Simulation summary

We ran DFT-r2SCAN on Cs<sub>3</sub>Ag<sub>3</sub>As<sub>2</sub> (R-3m) and found that its m<sub>e</sub>* is 0.42 m_e. When C3H6N8 (P-1) (at 1.5 GPa) is calculated with HSE06+D3(BJ), the m<sub>e</sub>* is 3.88 m_e. When alpha-H2O4U (biaxial ε_∥ = +3%, (100) plane) is calculated with r²SCAN+D3(BJ), the m<sub>e</sub>* is 4.45 m_e. We ran MVS on Al<sub>6</sub>Si<sub>5</sub> (R-3c) and found that its m<sub>e</sub>* is 0.58 m_e.